First-principles data

GGA-PBEsol run on hexagonal lithium niobite [No. 194], sodium at the niobium position, 1 out of 8 finished: substitution energy = 3.45 eV
r2SCAN-L run on tetragonal La-Pd-Zn-Ga compound LaPdZnGa2 [No. 119] (remark: doubtful: it includes the strain energy of another functional's geometry) finished: formation energy = -0.67 eV per atom
MACE-MPA-0 (machine-learned potential) run on orthorhombic Sc5As4Se [No. 71] finished: bulk modulus = 80 GPa
GGA-PBEsol run on trigonal Mg-Rh-Ag compound Mg4Rh2Ag3 [No. 164] finished: volume = 16.0 Å³ per atom
GGA-PBEsol run on tetragonal Ta2NbO6 (tantalum niobium oxide) [No. 136], (100) surface, 9.9 Å thick finished: electron affinity = 4.74 eV
HSE06 hybrid DFT run on orthorhombic Y4AsSe3 [No. 65], iodine at the selenium position (site 1 of 2), 1 out of 12 (remark: doubtful: it includes the strain energy of another functional's geometry) finished: substitution energy = 2.60 eV
HSE06 hybrid DFT run on Pt3In2Sb [Cmcm] finished: density of states within about 0.4 eV of the Fermi level = 0.310 states/eV per atom
TM run on CrCoP [Pnma], (001) surface, 13.1 Å film finished: net magnetic moment = 0.63 μB per atom
HSE06 hybrid DFT run on monoclinic ordered Mg0.2Hg0.8Te [No. 8], bismuth at the tellurium position (site 5 of 5), 1 out of 15 (remark: doubtful: it includes the strain energy of another functional's geometry) finished: substitution energy = 1.90 eV
MVS run on rhombohedral B4PAs2Sb(11-20) [No. 160], 6.8 Å thick finished: electron affinity = 4.70 eV
r2SCAN meta-GGA run on orthorhombic Sn2Ge5Se5Te2 [No. 44] finished: volume = 26.2 Å³ per atom
r2SCAN meta-GGA run on monoclinic Rb4Hg2O (rubidium mercury oxide) [No. 12] finished: volume = 38.9 Å³ per atom
DFT-LDA run on Cs2PoI6 [Fm-3m], (111) surface, 6.8 Å film (remark: doubtful: it includes the strain energy of another functional's geometry) finished: surface energy = 0.09 J/m²
HSE12 run on orthorhombic lutetium scandate [No. 62] finished: theoretical band gap = 7.00 eV
r2SCAN0 run on rhombohedral ordered Zr0.75Ti0.25Se2 [No. 166] finished: theoretical widest gap near the Fermi level = 1.459 eV, theoretical gap between filled and empty levels = 1.459 eV
r2SCAN meta-GGA run on HgZn4Te5 [I-4m2], neutral Cu interstitial, 30-atom cell finished: largest shift of a host atom = 0.200 Å
r2SCAN+rVV10 run on rhombohedral Sr3CoPtO6 (strontium cobalt platinum oxide) [No. 167], aluminum at the platinum position, 1 out of 4 (remark: doubtful: it includes the strain energy of another functional's geometry) finished: substitution energy = -6.57 eV
r2SCAN meta-GGA run on orthorhombic Ba-Mg-Ga compound BaMg2Ga6(100) [No. 71], 4.3 Å thick finished: work function = 3.15 eV
SCAN+rVV10 run on monoclinic Pb3SSe2(010) [No. 15], 19.2 Å thick finished: electron affinity = 4.20 eV
r2SCAN meta-GGA run on rhombohedral CsRbAuCl (cesium rubidium gold chloride) [No. 160], (11-20) surface, 7.2 Å thick finished: theoretical smallest direct gap = 3.150 eV
GGA-PBEsol run on Tl2CrFeF6 [I4/mmm], neutral F interstitial, 30-atom cell finished: net spin moment of the cell = 23 μB, largest spin moment on one atom = 3.204 μB
mTASK run on rhombohedral boron monoselenide [No. 166] finished: theoretical band gap = 2.97 eV
HSE06 hybrid DFT run on ThZrTiO6 [Cm], (010) surface, 5.8 Å film finished: theoretical band gap = 5.04 eV
r2SCAN meta-GGA run on rhombohedral HfSn3S7Se [No. 160], antimony at the tin position, 1 out of 12 finished: lattice constant a = 7.458 Å, lattice constant c = 18.04 Å, mean distance from the doped site to its 6 nearest neighbours = 2.630 Å, change in volume per atom = 0.158 %